First-principles data

Crystal; Symmetry; Functional; Electron density-of-states effective mass [m_e]; Electron effective mass in the lightest direction [m_e]; Maximum directional electron effective mass [m_e]; Splitting between the lowest and next conduction bands at the conduction band minimum [eV]; Density of states effective mass of holes m_dh [m_e]; Minimum eigenvalue of the hole effective-mass tensor [m_e]
monoclinic TlFeS₂; C2/m; r2SCAN; 4.22; 3.09; 4.43; 0.13; 3.39; 1.16
trigonal SrCd₂Sb₂; P3̄m1; r²SCAN+rVV10; 0.36; 0.09; 2.34; 1.18; 0.55; 0.24